Crystal  Space group  Case  Theory  Remark  Result
monoclinic HfO₂  No. 14  Sn-Li pair (Sn_Hf–Liᵢ), net spin 0 μB at charge +1 and 1 μB at charge 0  r²SCAN  one charge is never the lowest (negative U)  offset ΔQ of the potential energy curve minima for charge states +1 and 0 2.15 amu^½ Å; maximum ionic displacement between the +1 and 0 charge states 0.23 angstrom
quartz (SiO₂)  No. 154  Mg-Li pair (Mg_Si–Liᵢ), net spin 1 μB at charge +2 and 2 μB at charge +1, in a metastable form at charge +1  r²SCAN  it has rearranged away from the named sites; the same atoms are lower as another defect; one charge would lose its carrier to a band  offset ΔQ of the potential energy curve minima for charge states +2 and +1 7.83 amu^½ Å; maximum ionic displacement between the +2 and +1 charge states 0.85 angstrom
sapphire (Al₂O₃)  -  Y-vacancy pair (Y_Al–V_O), net spin 0 μB at charge +2 and 1 μB at charge +1, in a metastable form at charge +2  r²SCAN  -  offset ΔQ of the potential energy curve minima for charge states +2 and +1 1.64 amu^½ Å; maximum ionic displacement between the +2 and +1 charge states 0.18 angstrom
wurtzite AlN  No. 186  N self-interstitial (Nᵢ), net spin 2 μB at charge +1 and 1 μB at charge 0  HSE06  -  offset ΔQ of the potential energy curve minima for charge states +1 and 0 2.07 amu^½ Å; maximum ionic displacement between the +1 and 0 charge states 0.37 angstrom
β-Si₃N₄  -  O-O pair (Oᵢ–Oᵢ), net spin 0 μB at charge 0 and 1 μB at charge -1, in a metastable form at charge 0  DD-r2SCAN  -  offset ΔQ of the potential energy curve minima for charge states 0 and -1 2.04 amu^½ Å; maximum ionic displacement between the 0 and -1 charge states 0.30 angstrom
monoclinic Ga₂O₃  -  N-vacancy pair (N_O–V_O), on the O site with 4 Ga neighbours at a mean 2.01 Å and the O site with 3 Ga neighbours at a mean 1.87 Å, net spin 1 μB at charge 0 and 0 μB at charge -1, in a metastable form at charge 0  r²SCAN  one charge is never the lowest (negative U)  offset ΔQ of the potential energy curve minima for charge states 0 and -1 3.23 amu^½ Å; maximum ionic displacement between the 0 and -1 charge states 0.24 angstrom
rutile (TiO₂)  -  Au substitutional on Ti (Au_Ti), net spin 1 μB at charge 0 and 0 μB at charge -1, in a metastable form at charge 0 and -1  HSE06  one charge is never the lowest (negative U); depends on the cell's size; a lower state was found  offset ΔQ of the potential energy curve minima for charge states 0 and -1 3.12 amu^½ Å; maximum ionic displacement between the 0 and -1 charge states 0.25 angstrom
diamond cubic Si  -  Ga-Fe pair (Ga_Si–Feᵢ), net spin 4 μB at charge +1 and 3 μB at charge 0  HISS  -  offset ΔQ of the potential energy curve minima for charge states +1 and 0 1.34 amu^½ Å; maximum ionic displacement between the +1 and 0 charge states 0.14 angstrom